Simulation summary

We ran LDA on a neutral Si antisite on the Co site in Co3NiSi8 in Pm-3m (24 atoms per supercell) and found that its mean radial shift ⟨Δr⟩ of the defect's first neighbours (negative if inward) is 0.130 Å and its maximum displacement of a host atom from its unrelaxed position is 0.130 Å.